## substitutional Co on a Ti site at the C54 TiSi2(001)/Ta-terminated WC-type TaN(0001) coincidence interface, 1 solute atom/1.38 nm², supercell matching 7:19 surface cells, rotation θ = 4.2°, ε(TaN) = -1.2%, -1.8%, with a < b < c
RPBE results
remark: the same calculation in r2SCAN missed its lab check; an idealized interface, with no sites tried inside the TaN; may depend strongly on the coverage; the fracture surfaces are metastable; the conductor would break within itself first
Rice-Wang change in work of separation per solute atom, solute on the TiSi2 fracture surface (negative if embrittling): -0.34 eV

## clean GaAs(001)-β2(2×4), reaction Si2H6(g) → SiH3* + SiH3* (dissociative adsorption; SiH3 goes to the Ga atom and SiH3 to the As atom) at a threefold atom at the trench's edge and the dimer atom that it bears (bare Ga and bare As), in-plane supercell area 2.55 nm²
rev-vdW-DF2//r2SCAN+rVV10 results
remark: not checked against measurements
pre-reaction adsorption energy, negative when bound: -0.50 eV
energy change on going from the separated reactants to the product: -0.93 eV

## B-tantalum pentoxide, Ta-site Sn
DFT (r2SCAN) results
number of unpaired spins in charge state +1: 0.0

## wurtzite AlN (P63mc), interstitial N, net spin 2 μB at charge +1 and 1 μB at charge 0
DD-r2SCAN results
remark: such values missed their lab check
Eem for electron capture at q = +1 (vertical, if radiative): 2.62 eV
vertical photoionization energy for electron emission from charge state 0: 5.28 eV
vertical emission energy for radiative hole capture at charge state 0: 1.36 eV
vertical absorption energy for exciting a valence band electron to the defect at charge +1: 4.03 eV

## amorphous In-Ga-Zn oxide (In:Ga:Zn = 3:2:1), O atom (neighbours Ga at 1.84 Å (which has 4 O), Ga at 2.08 Å (6 O), In at 2.13 Å (4 O), In at 2.39 Å (6 O)), defect-free, quenched sample 5
DFT (r2SCAN) results
remark: not checked against measurements; a learned potential made the glass
initial-state chemical shift of the O 1s binding energy from its mean in the defect-free film: 0.54 eV

## a-InGaZnO (In:Ga:Zn = 2:3:1), In atom (bonded to 6 O; 3.88 Å from the defect) at an O vacancy (charge +2; the missing O was bonded to 2 In, 1 Ga and 1 Zn; nearest metals In at 2.3 Å, Zn at 2.3 Å, In at 2.9 Å, Ga at 2.9 Å and Ga at 3.4 Å)
DFT (r2SCAN) results
remark: such values missed their lab check, which had only other elements; a learned potential made the glass
¹¹⁵In NQCC (C_Q): -147 MHz
quadrupolar asymmetry parameter ηQ: 0.54

## amorphous In-Ga mixed oxide with a molar In-to-Ga ratio of 1:2, O atom (bonded to 1 In and 2 Ga; 2.85 Å from the defect) at an O vacancy (charge +2; the missing O was bonded to 3 Ga; nearest metals Ga at 1.8 Å, Ga at 2.1 Å, Ga at 2.8 Å, In at 3.1 Å and Ga at 3.5 Å)
LAK on r2SCAN geometries results
remark: such values missed their lab check; a learned potential made the glass
¹⁷O QCC (C_Q): 4.88 MHz

## adsorbed SiHCl3 on the silicon-terminated (111) surface of CoSi2 already bearing 3.6 CO per square nanometer, slab cell with a surface area of 1.12 nm²
optB88-vdW//rev-vdW-DF2 results
remark: the same calculation in rev-vdW-DF2 missed its lab check on clean surfaces
binding energy to the surface (negative if bound): -0.62 eV
shift in adsorption energy vs. the clean surface (positive if weaker): -0.12 eV

## ZrAl3 (zirconium trialuminide) (I4/mmm), cleavage along the (001) plane, tetragonal D0₂₃ phase, Pearson symbol tI16
DFT (r2SCAN) results
remark: this method missed its lab check; r2SCAN probably overstates the clean faces' magnetism; leaves out plastic flow and lattice trapping
critical mode-I stress intensity factor from the Griffith criterion: 0.86 MPa m^0.5

## germanium dangling bond with two Ge neighbors and one O neighbor, near the interface between Ge(001) and GeO2, 0.9 Å into the Ge from interface 1, total charge 0, reaction: Ge• + HF → Ge-F + H
DFT (r2SCAN) results
remark: one path at one site in one model; an end point may not be fully relaxed; the path dips below its start; the path dips below its end; not checked against measurements
total-energy change from initial to final state: 1.42 eV

## the reactant complex of the gas-phase protolysis HfCl4 + CH3SH → Hf(CH3S)Cl3 + HCl, singlet
ωB97X-D3(BJ) results
d(Hf–Cl) for the bond broken by the reaction: 2.35 angstrom
Mayer bond order for the hafnium–chlorine bond that undergoes cleavage in the reaction: 1.09
d(H–S) for the bond broken by the reaction: 1.34 angstrom
Mayer bond order for the hydrogen–sulfur bond that undergoes cleavage in the reaction: 0.94
Hf–S distance (bond formed in the reaction): 2.77 angstrom
Hf-S Mayer bond order (bond formed by the reaction): 0.43

## TiN (titanium nitride) (Fm-3m), K impurity, chemical potentials bounded by the elemental phases or spontaneous vacancy formation, competing compounds not considered
RPBE on r2SCAN geometries results
remark: the same calculation in r2SCAN missed its lab check
Ti-rich equilibrium activation enthalpy of diffusion via V_Ti, with its most stable site as the zero of energy: 4.96 eV
Q (V_Ti mechanism, equilibrium, N-rich, from the most stable site): 3.19 eV